Calculations on a surface Al atom (bonded to 5 O; 0.7 Å below the adsorbate-free surface's top heavy atom) beside reacted InMe3 (split into CH3In (on O) and 2 × CH3 (on Al)) on Al2O3(0001) (α phase, clean surface) (θ = 0.73 nm⁻²) with HSE06 ΔSCF on r2SCAN+rVV10 geometries (remark: its lab check passed, but had no case like this; its calibration, in a metal, may not carry over; other products may be lower) yield a binding energy Eb of the aluminum 2p3/2 level with respect to the vacuum level of the surface without adsorbates (calibrated to one measured line) of 78.45 eV.